DFT results

perovskite-phase BaZrO3 with Ga occupying 1 of the Zr sites and F occupying 1 of the O sites in 8 formula units, stress-free P1 cell, most stable ordering found, pseudocubic frame with a ≤ b ≤ c
functional: LDA
remark: not checked against measurements; functionals disagree on whether it's polar; its symmetry isn't settled; includes local shifts around the defects
site-averaged Zr polar displacement δa: 0.001 Å
average b-axis polar displacement of zirconium atoms: 0.000 Å
polar displacement parallel to c averaged over zirconium sites: 0.026 Å

perovskite BaZrO3 with 1 Al for Zr and 1 F for O in 8 formula units, lowest arrangement found, stress-free, space group P4, pseudocubic axes a ≤ b ≤ c
functional: LDA
remark: not checked against measurements; its symmetry isn't settled; includes local shifts around the defects
site-averaged Zr polar displacement δa: 0.000 Å
average b-axis polar displacement of zirconium atoms: 0.000 Å
polar displacement parallel to c averaged over zirconium sites: 0.036 Å
polarization P from ionic displacements and formal charges: 2.6 μC/cm2

BaZrO3 perovskite (1 Sc replacing Zr, 1 H interstitial, 8-f.u. cell), lowest in energy of the configurations tested, no applied stress, space group Pm, referred to pseudocubic axes a ≤ b ≤ c
functional: PBEsol
remark: not checked against measurements; includes local shifts around the defects
site-averaged Zr polar displacement δa: 0.002 Å
average b-axis polar displacement of zirconium atoms: 0.021 Å
polar displacement parallel to c averaged over zirconium sites: 0.000 Å
polarization P from ionic displacements and formal charges: 0.7 μC/cm2

perovskite SrZrO3 with 1 W for Zr and 1 Sr vacancy in 8 formula units, lowest arrangement found, stress-free, space group P1, pseudocubic axes a ≤ b ≤ c
functional: PBEsol
remark: not checked against measurements; includes local shifts around the defects
site-averaged Zr polar displacement δa: 0.016 Å
average b-axis polar displacement of zirconium atoms: 0.014 Å
polar displacement parallel to c averaged over zirconium sites: 0.041 Å